1. ScNiSb [F-43m, cubic], lattice fixed to that of LuNiSb: SevenNet-0 (machine-learned potential) bulk modulus B 76 GPa
2. Ca2ScAgTe4 [P2/m]: GGA-PBEsol bulk modulus B 50 GPa
3. Rb2LiInH6 [Fm-3m, cubic]: GGA-PBEsol bulk modulus B 28 GPa
4. Ba5Cd [C2/m, monoclinic]: HSE06 hybrid DFT bulk modulus B 10 GPa
5. Ni2CoAuSe8 [C2/m]: PET-OMat-S (machine-learned potential) bulk modulus B 43 GPa
6. Co3Pd2Si5 [P4/mmm, tetragonal], lattice fixed to that of Co3Ni2Si5: GGA-PBEsol bulk modulus B 329 GPa
7. NaCuSe [P6_3/mmc, hexagonal]: GGA-PBEsol bulk modulus B 44 GPa
8. Ba6NiAg [P-31c, trigonal]: GGA-PBEsol bulk modulus B 13 GPa
9. MgNi2Zn3Si2 [P3m1]: PET-OMat-S (machine-learned potential) bulk modulus B 103 GPa
10. AgPd2Zn [P4/mmm, tetragonal], initial space group P4/mmm: r2SCAN meta-GGA bulk modulus B 145 GPa
11. Pd6Cu [R-3, rhombohedral]: GGA-PBEsol bulk modulus B 199 GPa
12. Ti4PdCu [Cmmm, orthorhombic]: PET-OMat-S (machine-learned potential) bulk modulus B 124 GPa